First-principles data

When ordered Sr0.5Ca0.5B2C2 (space group No. 97) is calculated with WC (remark: doubtful: it includes the strain energy of another functional's geometry), the enthalpy of mixing ΔH_mix from the I4/mcm end members CaB2C2 and SrB2C2 is 11.19 meV/atom.